Calculated properties

## reaction Al(acac)Cl* → AlCl* + acac* on Al-terminated θ-CuAl2(001), acac: acetylacetonate
RPBE//rev-vdW-DF2 results
remark: the surface itself rearranges; DFT didn't follow the whole path
activation barrier from the adsorbed reactant: 0.79 eV

## SiOC(CH3)(CHC(CH3)(O))_ad → acac_ad + Si_ad on molybdenum (110), acac: acetylacetonate
r2SCAN+rVV10//rev-vdW-DF2 results
remark: the same calculation in rev-vdW-DF2 missed its lab check; the saddle has no imaginary mode on a rigid slab
activation barrier from the adsorbed reactant: 0.02 eV

## the reaction RuO(C6H6)* → RuO* + C6H6* on Ru(10-15)
rev-vdW-DF2 results
remark: this method missed its lab check; a bond is so stretched that an adsorbate may be little more than its pieces
activation barrier from the adsorbed reactant: 0.30 eV

## the reaction CCCC* → CCC* + C* on Ir(111)
optB88-vdW//rev-vdW-DF2 results
remark: the same calculation in rev-vdW-DF2 missed its lab check
activation barrier from the adsorbed reactant: 1.16 eV